With r²SCAN+rVV10, we obtain for one platinum atom on a free-standing, defect-free hexagonal BN monolayer (adatom at its adsorption site, supercell with 72 sheet atoms) an E_HOMO − E_vac (atom side) of -5.37 eV and a LUMO energy referenced to vacuum at the atom-bearing face of -3.27 eV.
Calculations on a neutral Ge atom interacting with a neutral La atom in vacuum (state: lowest found, energy reference: free atoms) with scalar-relativistic r²SCAN (remark: not checked against measurements; r2SCAN's free La atom has a configuration that isn't the lowest in CCSD(T)) yield an interatomic potential energy U(r) at r = 1.6 Å of 16.37 eV, an interatomic potential energy U(r) at r = 1.8 Å of 5.495 eV, an interatomic potential energy U(r) at r = 2 Å of 0.277 eV, an interatomic potential energy U(r) at r = 2.2 Å of -1.980 eV and an interatomic potential energy U(r) at r = 2.4 Å of -2.729 eV.
With DD-r²SCAN, we obtain for interstitial iron in wurtzite GaN (ground-state configuration in each charge state) (remark: not checked against measurements) an ε(+/2+) − Ev of 2.00 eV, a dε(+2/+1)/dP, referenced to the VBM of -7 meV/GPa and a pressure coefficient of EC − ε(+2/+1) of 44 meV/GPa.
With r²SCAN+rVV10//rev-vdW-DF2, we obtain for CH3CH2OH(a) → CH3CHOH(a) + H(a) on the Mo(110) surface with a preadsorbed bromine density of 5.3 atoms/nm² (surface cell area 1.12 nm²) (remark: the same calculation in rev-vdW-DF2 missed its lab check on clean surfaces' barriers; the layer rearranges into a higher form than its reference, and a lower one may exist; the barrier may be too high, as the path starts above the reactants' lowest state) an activation barrier relative to the adsorbed reactant of 0.97 eV and a reverse activation barrier from the separately adsorbed products of 0.92 eV.
With optB88-vdW//r²SCAN+rVV10, we obtain for the reaction [C6H5S]* + HfCl4 → Cl* + [C6H5S]HfCl3 at a full inhibitor layer of benzenethiol (bound by PhSH + NH2* → C6H5S* + NH3; 3.4 per nm²), less one molecule per cell, on amorphous Si3N4 with 4.3 NH2 and 4.3 NH per nm² (1.16 nm² cell) (remark: not checked against measurements; an unconfirmed saddle; its edge-sharing tetrahedra may be unusually reactive; one patch of a glass that a learned potential made; the slab has a lower form) a transition-state level, with the zero of energy at the separated reactants of 0.40 eV and an activation energy from the adsorbed state of 1.78 eV.
With transition-state theory on r²SCAN+rVV10, we obtain for the reaction [C6H5S]* + HfCp(NMe2)3 → NMe2* + [C6H5S]Hf(C5H5)(NMe2)2 (HfCp(NMe2)3 = (cyclopentadienyl)tris(dimethylamido)hafnium) at a full inhibitor layer of benzenethiol (bound by PhSH + OH* → C6H5S* + H2O; 4.2 per nm²) on amorphous HfO2 with 6.7×10¹⁴ OH/cm² (supercell area 1.19 nm², p_gas = 10 Pa) (remark: not checked against measurements; a higher saddle may lie on the way; from a constrained structure, not a true saddle; one patch of a glass that a learned potential made; with estimated vibrations) a log₁₀ of the net reaction rate per surface site (s⁻¹) at 150 °C, side reactions ignored of -38.9, a log₁₀ of the net reaction rate per surface site (s⁻¹) at 250 °C, side reactions ignored of -32.8 and a log₁₀ of the net reaction rate per surface site (s⁻¹) at 350 °C, side reactions ignored of -28.7.
Calculations on gaseous XeF2 with PBE0-D3(BJ) yield a R(Xe-F), central atom-ligand of 1.975 Å, an intrinsic atomic orbital charge on the central Xe of 1.23 e and a net atomic charge of the central xenon atom by Bader partitioning of 1.25 e.
Calculations on a surface Si atom (bonded to H and 3 Si; 0.3 Å below the adsorbate-free surface's top heavy atom) beside reacted trisilylamine (split into H8NSi3 (on Si) and H (on Si)) on clean Si(100)-p(2×2) surface with asymmetric dimers (adsorbed at a surface density of 0.85 × 10¹⁴ per cm²) with PBEsol ΔSCF on r²SCAN+rVV10 geometries (remark: its lab check passed, but had no case like this; other products may be lower) yield a binding energy Eb of the silicon 2p3/2 level with respect to the vacuum level of the surface without adsorbates (calibrated to one measured line) of 104.42 eV and a silicon 2p3/2 core-electron binding energy shift (ΔCEBE) from the same level in the substrate of 0.08 eV.
Calculations on Al(CH3CH(CH3)O)Cl2 bound to the Al termination of γ-TiAl(110) with detailed balance with unit sticking on r²SCAN+rVV10//rev-vdW-DF2 (remark: the same calculation in rev-vdW-DF2 missed its lab check on binding energies; the slab's lower magnetic state isn't used) yield a log10 of the rate constant for desorption in s⁻¹ at 200 °C of -10.7, a log10 of the rate constant for desorption in s⁻¹ at 300 °C of -5.7 and a log10 of the rate constant for desorption in s⁻¹ at 400 °C of -2.2.
With ωB97X-D3(BJ), we obtain for gaseous Hf(MeCp)(NMe2)3 (name: tris(dimethylamido)(methylcyclopentadienyl)hafnium) a stockholder (Hirshfeld) charge on Hf of 0.63 e, a Hirshfeld charge on the MeCp ligand of -0.05 e, a lowest Hirshfeld charge on a single dimethylamido ligand of -0.21 e and a max. Hirshfeld charge per NMe₂ ligand of -0.19 e.
With r²SCAN ΔSCF, we obtain for interstitial H in InGaZnO4 in P2/m (Ga and Zn ordered in rows, charge +1, atom: Ga with 4 O at 1.85 to 1.88 Å, 3.6 Å from the defect) (remark: such values missed their lab check, which had only other elements) a binding-energy shift of the Ga 2p photoemission peak from its position in the defect-free material of 0.60 eV, an initial-state contribution to the Ga 2p core-level shift relative to the perfect crystal of 0.61 eV and a final-state contribution to the Ga 2p core-level shift relative to the perfect crystal of -0.01 eV.
Calculations on wurtzite AlN with Si on 2.08% of the cation sites and C on 2.08% of the anion sites (stress-free, one quasi-random Al47SiCN47 cell, single domain) with LDA (remark: not checked against measurements) yield an elastic constant C11 of 397 GPa, an elastic constant C12 of 143 GPa, an elastic constant C13 of 112 GPa, an elastic constant C33 of 371 GPa and an elastic constant C44 of 116 GPa.